When CaCu$_2$Au$_3$ (P6/mmm, no. 191) is calculated with DFT-PBEsol, the ΔH$_f$ is -0.3 eV per atom. We ran DFT (LDA) on ordered Hg$_{0.25}$Cd$_{0.75}$S (P$\bar{4}$m2, no. 115) and found that its ΔH$_f$ is -0.6 eV per atom. We ran DFT (LDA) on Pb$_2$In$_2$STe$_4$ (P$\bar{3}$m1, no. 164) and found that its ΔH$_f$ is -0.3 eV per atom. We ran DFT (LDA) on Ti4GaSiC2 (P-6m2) and found that its ΔH$_f$ is -0.9 eV per atom. In the lab, Pt2Si (I4/mmm) shows a formation enthalpy of -213.4 kJ/mol. We ran DFT-r2SCAN on diplatinum silicide (I4/mmm, no. 139) and found that its ΔH$_f$ is -0.4 eV per atom. When Ag$_2$CdGeS$_4$ (I$\bar{4}$, no. 82) is calculated with DFT-r2SCAN, the ΔH$_f$ is -0.5 eV per atom. When KCuSe (Cmcm, no. 63) is calculated with OFR2, the ΔH$_f$ is -0.7 eV per atom. We ran optPBE-vdW on ordered Ge$_{0.5}$Sn$_{2.5}$C (R3m, no. 160) and found that its ΔH$_f$ is 0.5 eV per atom.